Calculated properties

The Zn–Zn complex ($\mathrm{Zn_{Si}}$–$\mathrm{Zn_{Si}}$) in diamond cubic elemental silicon (Fd$\bar{3}$m) (net spin moment: 2 μB for charge 0, 1 μB for charge -1) was studied in HSE06 (remark: the spin is unsure; such values missed their lab check), where its reorganisation energy λ for q = 0, starting at the q = -1 equilibrium geometry equals 0.06 eV, its mean number of phonons emitted (Huang–Rhys factor) on relaxing in charge state 0 from the charge -1 geometry equals 2.5, its effective phonon frequency ħΩ for charge state 0 in the 0/-1 configuration coordinate diagram equals 22 meV, its reorganisation energy λ for q = -1, starting at the q = 0 equilibrium geometry equals 0.05 eV, its mean number of phonons emitted (Huang–Rhys factor) on relaxing in charge state -1 from the charge 0 geometry equals 2.4 and its effective phonon frequency ħΩ for charge state -1 in the 0/-1 configuration coordinate diagram equals 22 meV. The reaction O-H* + BCl3 + NH3 → O-BCl2* + NH3·HCl (first ligand exchange) on hydroxylated α-cristobalite SiO$_{2}$(101) (single silanols, 4.9 OH/nm²) (1.63 nm² surface cell) was studied in r2SCAN+rVV10, where its zero-point correction to the co-adsorption energy of both molecules before reaction equals 0.14 eV. Within ωB97M-V/SMD//B3LYP-D4, the oxidation of the Si-Si bond of Si(OH)F-Si by H$_{2}$O$_{2}$ with HF in water, on an edge of a ten-atom silicon cage capped with H as on a (100) face (cluster model) (3 more explicit waters, c(etchant) = 1 mol/L, etchant preassembled, oxidation in multiple steps) (remark: this method missed its lab check) is found to have a ΔG(separated reactants → reactant complex) at 25 °C of 27.5 kJ mol⁻¹, a ΔG$_{TS1}$ referenced to the separate reactants (Si–O bond making and H transfer, T = 25 °C) of 51.8 kJ mol⁻¹, a free energy of the adduct intermediate relative to the isolated reactants at 25 °C of 41.9 kJ mol⁻¹, a Gibbs free energy change from the separate reactants to transition state 2 (Si–O bond formation, Si–Si and O–O bond rupture, H transfer) at 25 °C of 63.3 kJ mol⁻¹ and a Gibbs free energy change from the separated reactants to the product complex at 25 °C of -505.2 kJ mol⁻¹. Within PBE0-D3(BJ)/SMD//B3LYP-D4, acetic-acid-assisted hydrolysis of the Si-O bond in SiF$_{3}$-OSi(OH)$_{3}$, a cluster model of SiO$_{2}$, in aqueous solution (3 additional explicit water molecules, 1 M etchant, associative mechanism) (remark: this method missed its lab check; in ωB97M-V/SMD it lies below a neighboring minimum, so is no barrier from that side) is found to have a Gibbs energy ΔG of transition state 3 (involving 2 hydrogen transfers) at 25 °C referenced to the reactants at infinite separation of 18.9 kJ mol⁻¹. Within LAK on r2SCAN geometries, InGaZnO$_{4}$ (R3m) containing 1.4×10²¹ cm⁻³ of As_Zn defects (11.1% of Zn sites) (crystal with Ga and Zn in separate layers, ordered array of neutral dopants, lattice fixed at undoped r2SCAN, site symmetry 1, no SOC) (remark: not checked against measurements; another form is close in energy, and other methods may prefer it; one dopant per cell can't show mixed charge states) is found to have a number of free electrons per dopant atom of 1. an isolated Sb adatom on hydroxylated α-Al$_{2}$O$_{3}$(0001) with 15.3 bridging OH per nm² (adsorbed without reacting with the surface) was studied in r2SCAN+rVV10 (remark: this method missed its lab check), where its E$_{b}$ = E$_{slab}$ + E$_{atom}$ − E$_{slab}$+atom equals 0.45 eV. Within PBEsol + Landauer transport, Ru solutes at the coherent Σ3 (112) twin, tilt axis [1$\bar{1}$0], in bcc W (occupying W lattice sites, 1.36 solutes per nm²) (remark: the same calculation in r2SCAN missed its lab check on pure metals' clean boundaries; the functionals differ widely on the added resistance; may not be converged) is found to have a solute-induced increase in specific grain boundary resistance of 0.001 fΩ m², a specific resistance of 0.965 fΩ m², a mean electron reflection probability of 47.1 % and a Landauer–Büttiker conductance per unit area of 0.4878 ×10¹⁵ S/m². gaseous triaz (name: the neutral radical of the 1,3-diisopropyltriazenido ligand) was studied in G0W0@ωB97X-D3(BJ)//ωB97X-D3(BJ) (remark: not checked against measurements), where its electron binding energy of occupied level 19, numbered downward from the highest with degenerate levels taken together equals 18.0 eV, its electron binding energy of occupied level 20, numbered downward from the highest with degenerate levels taken together equals 19.5 eV, its electron binding energy of occupied level 21, numbered downward from the highest with degenerate levels taken together equals 20.8 eV, its electron binding energy of occupied level 22, numbered downward from the highest with degenerate levels taken together equals 22.6 eV, its electron binding energy of occupied level 23, numbered downward from the highest with degenerate levels taken together equals 24.6 eV and its electron binding energy of occupied level 24, numbered downward from the highest with degenerate levels taken together equals 25.6 eV. the surface reaction MoCl$_{4}$_ads → MoCl$_{3}$_ads + Cl_ads on Mo(110) with 14.3 × 10¹⁴ cm⁻² of preadsorbed Al (1.12 nm² surface supercell) was studied in rev-vdW-DF2 (remark: further bonds break past the saddle), where its d$_{TS}$(Mo-Cl), breaking bond equals 3.57 Å, its TS imaginary mode frequency with a frozen slab (absolute value) equals 56 cm⁻¹, its total net Bader charge of the adsorbed species in the TS geometry equals -3.40 e and its ΔE$_{ZPE}$‡ for the forward reaction equals -0.02 eV. Within PBEsol, rocksalt MgO with 1 substitutional Ge_Mg and 1 V_Mg per 16 f.u. (most stable configuration found, fully relaxed, I4/mmm symmetry, pseudocubic a ≤ b ≤ c) (remark: the same calculation in r2SCAN+rVV10 missed its lab check) is found to have a soft-mode frequency along the a axis of 228 cm⁻¹, a soft-mode frequency along the b axis of 228 cm⁻¹, a c-axis soft-mode frequency of 342 cm⁻¹, a soft-mode share of the a-axis lattice permittivity of 0.11, a soft-mode fraction of the ionic dielectric constant along b of 0.11 and a Δε$_{soft}$/ε$_{ion}$ along c of 0.11. A Si atom occupying a S lattice site in Zn$_{4}$SeS$_{3}$ (P$\bar{4}$3m) (chemically ordered alloy) was studied in r2SCAN (remark: this charge state isn't settled), where its QTAIM charge of the Si atom with the defect in the +1 charge state equals -0.07 e. a Si vacancy plus 3 H atoms near the interface of HfSiO$_{4}$ on an Si(001) substrate (3.1 Å into the silicon from its upper (001) interface with HfSiO$_{4}$ (interface 1)) was studied in HSE06 (remark: one site in one model; shallow levels aren't counted), where its equilibrium trap charge state with E$_{F}$ at E$_{v}$ of Si equals 1 e and its stable charge state at the Si CBM equals -1 e.